Simulation summary

We ran optB88-vdW on the (10-11) surface plane of Rh3In4 (R-3m) (11.5 Å film) and found that its work function is 4.41 eV.
When the (010) surface plane of Mg2PdAu6 (C2/m) (3.9 Å film) is calculated with r²SCAN+SOC, the work function is 4.66 eV.
When the (0001) surface plane of RuCu2Al6 (P-3m1) (10.2 Å film) is calculated with optB88-vdW, the work function is 4.08 eV.
When the (11-20) surface plane of AlB2-type BaGa2 (4.4 Å film) is calculated with vdW-DF-cx, the work function is 2.27 eV.
We ran DFT-PBEsol on the (001) surface plane of Ta2AlO6 (P42/mnm) (4.5 Å film) (remark: doubtful: a missing or small moment may come from starting with too little spin, or none) and found that its work function is 4.36 eV.
When the (110) surface plane of Sc5Al3 (P4/mmm) (6.6 Å film) is calculated with DFT-HSE06, the work function is 3.48 eV.
When the (100) surface plane of Mg2YAu2 (I4/mmm) (6.1 Å film) is calculated with DFT-PBEsol, the work function is 3.67 eV.
When a (101)-oriented film of La3Ta2N6 (about 12 Å thick) is calculated with DFT-HSE06, the work function is 2.29 eV.
We ran DFT-HSE06 on a (100)-oriented film of BaZn2Sb2 (about 13 Å thick (on the ordered crystal's own axes), with Hg for the outermost Zn) and found that its work function is 4.19 eV.
When the (010) surface plane of MgZrNi2 (Amm2) (6.7 Å film) is calculated with r²SCAN+rVV10, the work function is 3.72 eV.
We ran EV93 on the (010) surface plane of FeCo3Pt (P21/m) (3.6 Å film) and found that its work function is 4.03 eV.
When a (100)-oriented film of Mn2Hg5 (about 10 Å thick) is calculated with DFT-PBEsol, the work function is 4.28 eV.
We ran SG4 on the (10-10) surface plane of TiCu3Al2 (P63/mmc) (7.1 Å film) and found that its work function is 4.28 eV.
When the (010) surface plane of Ca2AlSi (Amm2) (11.1 Å film) is calculated with DFT-HSE06 (remark: doubtful: the smearing may have much effect on the result), the work function is 3.35 eV.
When the (010) surface of Ca2Zn3In (Cm) (6.8 Å film) is calculated with DFT-PBEsol, the work function is 3.70 eV.
We ran r²SCAN+D3(BJ)-ATM+SOC on the (101) surface of Sr4SnP (P4/mmm) (4.4 Å film) and found that its work function is 2.19 eV.